First-principles data

When NbW₄Mo₃ in Pmmm is calculated with DFT-r2SCAN, the interband ε2 (3 eV) is 23 and the interband ε2 (5 eV) is 25. When La2CuAu3Ga4 in P-4m2 is calculated with DFT-r2SCAN, the interband ε2 (3 eV) is 8.0 and the interband ε2 (5 eV) is 8.0. When BiSc₅Se₄ in Immm is calculated with DFT-r2SCAN, the interband ε2 (0.5 eV) is 40, the interband ε2 (0.75 eV) is 14, the interband ε2 (1 eV) is 7.0, the interband ε2 (1.25 eV) is 5.6, the interband ε2 (1.5 eV) is 4.6 and the interband ε2 (2 eV) is 4.7. We ran DFT-r2SCAN on La₂NiGe in P2₁/m and found that its interband ε2 (3 eV) is 12 and its interband ε2 (5 eV) is 7.5. We ran DFT-r2SCAN on TiZn₇ in R3̄m and found that its interband ε2 (3 eV) is 31 and its interband ε2 (5 eV) is 4.4. We ran DFT-r2SCAN on La₂Pt₄Al₃Sn in P4̄m2 and found that its interband ε2 (0.5 eV) is 68, its interband ε2 (0.75 eV) is 58, its interband ε2 (1 eV) is 37, its interband ε2 (1.25 eV) is 27, its interband ε2 (1.5 eV) is 18 and its interband ε2 (2 eV) is 13. We ran DFT-r2SCAN on Ti2RuPt5 in Pbam and found that its interband ε2 (0.5 eV) is 32, its interband ε2 (0.75 eV) is 34, its interband ε2 (1 eV) is 42, its interband ε2 (1.25 eV) is 35, its interband ε2 (1.5 eV) is 33 and its interband ε2 (2 eV) is 39. When Zr₄AlC₂Bi in P6̄m2 is calculated with DFT-r2SCAN, the interband ε2 (0.5 eV) is 64, the interband ε2 (0.75 eV) is 44, the interband ε2 (1 eV) is 30, the interband ε2 (1.25 eV) is 25, the interband ε2 (1.5 eV) is 20 and the interband ε2 (2 eV) is 16. When Y₃Ag₂In₉ in Immm is calculated with DFT-r2SCAN, the interband ε2 (3 eV) is 17 and the interband ε2 (5 eV) is 5.0. When Sr₄Ag₂In in R3̄m is calculated with DFT-r2SCAN, the interband ε2 (0.5 eV) is 40, the interband ε2 (0.75 eV) is 40, the interband ε2 (1 eV) is 46, the interband ε2 (1.25 eV) is 28, the interband ε2 (1.5 eV) is 16 and the interband ε2 (2 eV) is 6.0. When Ca2AuSn2 in C2/m is calculated with DFT-r2SCAN, the interband ε2 (0.5 eV) is 9.9, the interband ε2 (0.75 eV) is 8.7, the interband ε2 (1 eV) is 12, the interband ε2 (1.25 eV) is 15, the interband ε2 (1.5 eV) is 15 and the interband ε2 (2 eV) is 22. When CaY3S4 in Pmmm is calculated with DFT-r2SCAN, the interband ε2 (3 eV) is 0.76 and the interband ε2 (5 eV) is 3.8. We ran DFT-r2SCAN on Ba₃Pt₂Zn₂ in Immm and found that its interband ε2 (3 eV) is 7.7 and its interband ε2 (5 eV) is 3.1. We ran DFT-r2SCAN on SrLa₂Zn₆ in P6/mmm and found that its interband ε2 (3 eV) is 6.0 and its interband ε2 (5 eV) is 7.5. We ran DFT-r2SCAN on CrNiAs in P6̄2m and found that its interband ε2 (3 eV) is 12 and its interband ε2 (5 eV) is 8.4. We ran DFT-r2SCAN on VW in Imma and found that its interband ε2 (3 eV) is 21 and its interband ε2 (5 eV) is 20.